DFT results

| crystal | symmetry | system | functional | remark | workfunction [eV] | lab value |
|---|---|---|---|---|---|---|
| rhombohedral ordered Ga$_{0.5}$Al$_{0.5}$N(11-20) | R-3m, #166 | 4.4 Å film | DFT (LDA) | - | 4.81 | - |
| orthorhombic WTa(100) | Cmmm, #65 | 8.0 Å film | DFT-PBEsol | - | 4.09 | - |
| CoIrSi$_2$ | - | (001)-cut slab, about 9 Å thick | MS2 | - | 4.74 | - |
| tetragonal Ga$_3$PdLa(100) | I-4m2, #119 | 8.5 Å film | DFT-PBE | - | 3.62 | - |
| trigonal AgW$_2$(11-20) | P-3m1, #164 | 11.6 Å film | DFT-PBE | - | 4.91 | - |
| orthorhombic TaTiSi$_4$(010) | Amm2, #38 | 3.5 Å film | DFT-PBEsol | - | 4.71 | - |
| vanadium disilicide (VSi$_2$) | - | (0001)-cut slab, about 10 Å thick | DFT-PBEsol | - | 4.19 | - |
| tetragonal NiCoNbSi$_2$(100) | I-4m2, #119 | 7.1 Å film | DFT-PBEsol | - | 4.73 | - |
| GeBi$_2$Te$_4$ | - | neutral Bi antisite on the Ge site in a sheet, under +1% of biaxial strain in its plane, 28-atom cell | vdW-DF-C09 | doubtful | 4.52 | - |
| Ta$_3$Se$_5$S | - | two-dimensional crystal | DFT-PBE | doubtful | 4.65 | - |
| Ti2NbN3 | I4/mmm | (001) surface, 12.9 Å film | DFT-PBE | - | 3.17 | - |
| B2 RhMn(110) | - | 12.5 Å film | DFT (LDA) | - | 5.01 | - |
| orthorhombic NiTiGe$_2$(100) | Pmn2$_1$, #31 | 3.9 Å film | DFT-PBEsol | - | 4.54 | - |
| CoPtO$_2$ delafossite(11-20) | - | 8.4 Å film | r²SCAN+rVV10 | - | 4.74 | - |
| B20 manganese monosilicide(001) | - | 9.1 Å film | DFT-PBE | - | 4.27 | - |
| monoclinic Co$_3$PtPd$_2$O$_6$(100) | C2/m, #12 | 9.8 Å film | DFT-PBE | - | 4.64 | - |
| hexagonal MoPBr | P6$_3$mc, #186 | two-dimensional crystal, 2 layers | DFT (LDA) | doubtful | 3.58 | - |
| GeSb2SeTe3 | - | neutral Sb vacancy (next to 3 Se and 3 Te) in a sheet, 28-atom cell | DFT-PBE | doubtful | 4.80 | - |
| tetragonal cupric oxide (CuO) | P4$_2$/mmc, #131 | (101) facet, 10.1 Å film | revPBE+D3(BJ) | - | 5.17 | CuO (tenorite, C2/c): work function = 5.3 eV |
| WTaS$_4$ | - | vanadium substitutional on Ta in a sheet, 1 in 6 | DFT (r2SCAN) | - | 5.99 | - |
| orthorhombic ZrGeSi(010) | Fdd2, #43 | 6.8 Å film | DFT-PBEsol | - | 3.67 | - |
| tetragonal NiCoSi$_4$(101) | P4/mmm, #123 | 12.3 Å film | DFT-PBEsol | - | 4.96 | - |
| tetragonal PtPdSrAs$_2$(110) | P4/nmm, #129 | 4.4 Å film | DFT-PBE | - | 3.72 | - |
| rhombohedral SnInAu(10-11) | R-3m, #166 | 8.0 Å film | DFT-PBEsol | - | 4.20 | - |